Computed values

Q: What does rev-vdW-DF2 give for BF$_{3}$ on the bare TiN(100) surface (coverage 0.86 per nm², intact)?
A: The shortest B-N bond length between adsorbate and surface is 1.54 angstrom.

Q: What does vdW-DF2 give for BCl$_{3}$ on a distorted clean cubic TaN(100) surface (coverage 0.65 per nm², intact) (remark: distant slab atoms move, so it may depend on the cell's size; the thin slab distorts; the surface is metastable, as it has a lower form; a bond of the surface opens)?
A: The shortest B-N bond length between adsorbate and surface is 1.48 angstrom.

Task: estimate the r2SCAN+rVV10 result for BMe3 adsorbed on β-Si3N4(0001) with 6.0 NH2 and 6.0 NH per nm² (coverage 0.67 per nm², intact).
Answer: shortest B-N bond length between adsorbate and surface 1.69 angstrom and largest change in B–C bond distance upon adsorption 0.060 angstrom